MACE-MPA-0 (machine-learned potential) run on Co2IrTi [P4/mmm, No. 123], -1% (110) biaxial strain finished: energy relative to the unstrained cell = 3.005 meV/atom, mean in-plane stress, positive in tension = -3.827 GPa
PET-OMat-S (machine-learned potential) run on C2WZr [P-6m2, No. 187], -2% (0001) biaxial strain finished: energy relative to the unstrained cell = 15.56 meV/atom, mean in-plane stress, positive in tension = -10.90 GPa